Calculated properties

We ran LDA on the (100) surface of Ga2PSb (Pmn21) (8.3 Å film) and found that its electron affinity is 3.96 eV.

When the (110) face of orthorhombic TiNbSi4 (No. 22) (thickness t = 6.2 Å) is calculated with r2SCAN, the work function Φ is 4.19 eV.

We ran MACE-MPA-0 (machine-learned potential) on a Nb_{Zr} center (site 1 of 2) in tetragonal ordered Hf0.25Zr0.75O2 (No. 121) (on 1 of 12 sublattice sites) and found that its substitution energy E_sub is 2.09 eV.

When a neutral Nb-on-V antisite in NbVO5 (Cm) (28-atom cell) is calculated with HSE06, the computed largest spacing between adjacent energy levels near the Fermi level is 3.185 eV and the computed energy gap between occupied and unoccupied states is 3.185 eV.

We ran HSE06@PBE on WMoSe3Te (C2/m) and found that its computed band gap is 1.04 eV.

We ran PBE+D3 on the (11-20) face of trigonal ordered ZnS0.75Se0.25 (No. 156) (thickness t = 3.8 Å) and found that its electron affinity is 3.03 eV.

When a Ge_{Sc} center in rhombohedral ScAl3O6 (No. 146) (on 1 of 4 sublattice sites) is calculated with r2SCAN, the total spin moment per cell is 1 Bohr magnetons and the highest spin magnetic moment among all atomic sites is 0.348 Bohr magnetons.

We ran r2SCAN on a V_{As}⁰ center (8-fold site) in orthorhombic zirconium diarsenide (No. 62) (24-atom simulation cell, Zr-rich chemical potentials) and found that its formation energy is -0.37 eV.

When a Ga_{Pb} center in orthorhombic lead difluoride (No. 71) (+1.6% biaxial strain in the (110) plane, 1/8 doping) is calculated with PBEsol (remark: doubtful), the total spin moment per cell is 1 Bohr magnetons.

When YScO3 (phase not stated) is measured, the band gap is 5.8 eV (film, co-sputtered on Ge). When the (11-20) face of trigonal yttrium orthoscandate (No. 156) (thickness t = 7.1 Å) is calculated with HSEsol, the computed band gap is 4.19 eV.

When an ultrathin sheet of Cd2PbBr6 is calculated with r2SCAN, the mean NN distance is 2.832 Å, the thickness excluding van der Waals radii is 3.188 Å, the cell length a is 7.192 Å, the mean nearest-neighbour (NN) distance of lead for a coordination number of 6 is 3.036 Å and the mean nearest-neighbour (NN) distance of cadmium for a coordination number of 6 is 2.806 Å.

We ran WC on the (11-20) face of hexagonal lanthanum oxysulphide (thickness t = 8.0 Å) and found that its computed band gap is 2.48 eV.

When a sheet of WSSe (Pm) (3 layers) is calculated with PBE (remark: doubtful), the ionization energy is 4.20 eV.

We ran r2SCAN on the (110) face of B2 ruthenium monoaluminide (No. 221) (thickness t = 16.8 Å) and found that its mean NN distance is 2.575 Å, its distance between the top and bottom atomic planes of the slab is 14.76 Å and its min. internuclear distance is 2.563 Å.

We ran PBE on InGa3N4 (P-43m) and found that its formation energy per atom is -0.25 eV per atom.

We ran PBEsol on a Re_{W} center (site 2 of 2) in monoclinic ordered W0.5Mo0.5Si2 (No. 3) (on 1 of 6 sublattice sites) and found that its cell length a is 4.578 Å, its unit-cell parameter b is 6.590 Å, its cell length c is 7.916 Å, its ⟨dNN⟩ (dopant site, 10-fold coordination) is 2.613 Å and its lattice volume change on a per-atom basis is -0.112 %.